Simulation summary

compound; system; method; remark; result
H-covered, 2×2-reconstructed InP(001) surface; "reaction Ga(CH3)3(g) + H* → Ga(CH3)2* + CH4(g) (exchange with a surface group; the molecule's C atom bonds to the surface group's H atom, and the rest of the molecule stays on the surface) at a surface P atom, every dimer bearing a single H, lateral cell area of 1.39 nm²"; rev-vdW-DF2//r2SCAN+rVV10; not checked against measurements; "ΔE‡ (from the adsorbed state) 0.91 eV; ΔETS with reactants at infinite separation as reference 0.09 eV; ΔE‡_rev (adsorbed products) 1.27 eV"
amorphous SiO2 surface with an OH density of 4.1 nm⁻²; etch step (*O)3Si(OH) + HF(g) + H2O(g) → (*O)3SiF + H2O(g) + H2O(g) (HF replacing OH, with H2O as the proton's relay), Si site, starting Si-O bonds (Å): 1.59, 1.61, 1.64, 1.65, cell 1.45 nm²; HSE06-D3(BJ)//r2SCAN+rVV10; "r2SCAN+rVV10 missed its lab check on barriers; one patch of a glass that a learned potential made; one site of one small amorphous model; the surface is metastable, as it has a lower form"; "barrier height measured from the adsorbed state 1.33 eV; saddle-point energy relative to the separated reactants 0.03 eV; reverse activation energy from an intermediate 1.02 eV"
Si(100)-(2×1) with two H per dimer, one on each dimer atom; reaction PH3 → PH2* + H* (opening one of the surface's Si-Si bonds), A = 1.18 nm² per cell; r2SCAN+rVV10; this method missed its lab check on barriers; "barrier height measured from the adsorbed state 1.51 eV; ΔE‡ relative to the separated reactants 1.31 eV"
AlN(0001) with a mixed termination of 75% Al–OH and 25% Al–H2O; etch step *Al + *OH + HF(g) → *Al-F + H2O(g) (HF turning OH into H2O), surface area of 1.00 nm² per cell; HSE06-D3(BJ)//r2SCAN+rVV10; "not checked against measurements; other bonds change too; the polar slab has an unscreened field; the surface is metastable, as it has a lower form"; barrier height measured from the adsorbed state 0.61 eV
clean ruthenium (0001) surface; "reaction Mo(PhEt)2 → C16H19Mo* + H* (by C-H scission; Mo(PhEt)2 = bis(ethylbenzene)molybdenum), A = 1.01 nm² per cell"; RPBE//r2SCAN+rVV10; "r2SCAN+rVV10 missed its lab check on barriers; crowded by its periodic images; the adsorbed molecule has a nearly broken bond"; barrier height measured from the adsorbed state -0.02 eV
bare TiN(100) surface; reaction Si(nPr)Cl3 → SiC3H7Cl2* + Cl* (Si(nPr)Cl3 = trichloro(propyl)silane), A = 1.16 nm² per cell; rev-vdW-DF2//r2SCAN+rVV10; "r2SCAN+rVV10 missed its lab check on barriers; its electronic state is in doubt"; "barrier height measured from the adsorbed state 1.24 eV; ΔE‡ relative to the separated reactants -0.39 eV"
hydroxylated monoclinic ZrO2(-111), with 4.5 bridging OH per nm²; "reaction C6H6N* + H* → aniline at a full inhibitor layer of aniline (bound by aniline + OH* → C6H6N* + H2O; 2.3 per nm²), 1.33 nm² cell"; ωB97M-V//r2SCAN+rVV10; r2SCAN+rVV10 missed its lab check on layers' densities and losses; "activation energy (E_act) 0.44 eV; energy of reaction to the adsorbed products -0.10 eV; ΔEr (gaseous product desorbed) 1.77 eV; ΔE_des (gaseous product) 1.87 eV"
otherwise H-passivated Si(111) surface; reaction Br* + H* → HBr(g) (recombinative desorption) at two neighbouring top atoms (Si-Br and Ge-H), A = 1.15 nm² per surface cell; r2SCAN+rVV10; "this method missed its lab check on barriers; a state with two lone dangling bonds may have a lower, spin-polarized form; the saddle may be that of another motion"; "forward reaction barrier, Ea,fwd 2.70 eV; ΔE‡_rev (adsorbed products) 0.05 eV; overall barrier height, largest energy difference between any state and a later, higher one, counting desorption 3.01 eV"
hydroxylated tetragonal SrTiO3(001), SrO-ended, with 3.3 OH that bridge two Sr and 3.3 lattice OH per nm²; etch step *Sr + *OH + HF(g) + NH3(g) → *Sr-F + H2O(g) + NH3(g) (HF turning OH into H2O, with NH3 as the proton's relay, with its F going to Sr), 1.21 nm² cell; RPBE//r2SCAN+rVV10; "not checked against measurements; a barrierless path may exist; a higher saddle may lie on the way; the saddle covers only a later part of the step; the saddle may be that of another motion; the surface is metastable, as it has a lower form"; "ΔE‡ relative to the initial state -0.06 eV; saddle-point energy relative to the separated reactants -0.95 eV; maximum energy climb along the path through desorption, from any state to a later one 0.54 eV"
otherwise bare Ge(001)-(2×1) strained −3.0% in plane; reaction H* + H* → H2(g) (recombinative desorption) at the two atoms of one dimer (Ge-H and Ge-H), A = 2.41 nm² per surface cell; r2SCAN+rVV10; "this method missed its lab check on barriers; a higher saddle may lie on the way; other bonds change too; the surface rearranged as it relaxed"; "forward reaction barrier, Ea,fwd 1.97 eV; ΔE‡_rev (adsorbed products) 0.84 eV"
amorphous Si3N4 surface with 4.3 NH2 nm⁻² and 4.3 NH nm⁻²; reaction N-H* + SiH3Me → N-SiH2Me* + H2 (SiH3Me = methylsilane), A = 1.16 nm² per cell; HSE06-D3(BJ)//r2SCAN+rVV10; "r2SCAN+rVV10 missed its lab check on barriers; its edge-sharing tetrahedra may be unusually reactive; one patch of a glass that a learned potential made; the slab has a lower form"; "barrier height measured from the adsorbed state 1.42 eV; ΔE‡ relative to the separated reactants 0.90 eV"
hydrogenated amorphous silicon carbonitride (a-SiCN:H, 21 at.% H, Si46N32C26H28 cell); reaction Si-C + H2O → Si-OH + H-C of one molecule with one Si-C bond, scissile bond of 1.92 Å chosen to give a low-energy transition structure, attacked Si center bearing 2 N and 2 C, departing C bearing 1 H and 3 Si, angled 84°, 111° and 113° from that bond; r2SCAN+rVV10; "barely checked against measurements; the glass is a bond-switching model; other bonds change too; this glass's gap and easiest reactions may be those of defects; probably about 0.2 eV too low, to judge by coupled cluster on molecules; the highest of 2 saddles; a higher saddle may lie on the way"; Ea (from the molecule's lowest state next to the bond) 0.48 eV
amorphous Al2O3 network; reaction Al-O + HBr → Al-Br + H-O of one molecule with one Al-O bond, bond selected as typical, Al–O distance 1.74 Å, first shell of 4 O for the attacked Al and 3 Al for the leaving O, Al–O–Al angles involving the bond 114°, 116°; rev-vdW-DF2 on r2SCAN+rVV10 geometries; "barely checked against measurements; a learned potential made the glass; other bonds change too; probably about 0.2 eV too low, to judge by coupled cluster on molecules; the search is unsure in glasses with a metal; the highest of 2 saddles; includes the molecule's move from another atom, where it may react more easily; the attacked bond doesn't fully break; a higher saddle may lie on the way; the search may have missed a lower form"; Ea (from the molecule's lowest state next to the bond) 1.18 eV
unpassivated clean AlN(11-20) surface; reaction Zn (adatom) + Al (top layer) → Zn (top layer) + Al (adatom) (an adatom's exchange into the top layer), A = 1.07 nm² per surface cell; rev-vdW-DF2//r2SCAN+rVV10; not checked against measurements; "forward reaction barrier, Ea,fwd 2.69 eV; reverse activation energy from an intermediate 0.34 eV"
bare W(110); "reaction Si(OH)(OtBu)3 → C12H27O4Si* + H* (by C-H scission; Si(OH)(OtBu)3 = tris(tert-butoxy)(hydroxy)silane), 1.13 nm² cell"; rev-vdW-DF2//r2SCAN+rVV10; "r2SCAN+rVV10 missed its lab check on barriers; crowded by its periodic images; the adsorbed molecule has a nearly broken bond"; barrier height measured from the adsorbed state 0.46 eV
fluorinated (-111) facet of m-HfO2 carrying 18.3 F per square nanometre; ligand transfer F* + HCOOH → HCOO* + HF, which hands HCOO to a top Hf atom (originally bonded to 5 F and 3 O), surface area of 1.31 nm² per cell; RPBE//r2SCAN+rVV10; "r2SCAN+rVV10 missed its lab check on barriers; the saddle may be that of another motion; the starting site has a lower form; the surface is metastable, as it has a lower form"; "barrier height measured from the adsorbed state 1.63 eV; saddle-point energy relative to the separated reactants 1.43 eV; barrier for the reverse step, starting from the adsorbed products 0.05 eV"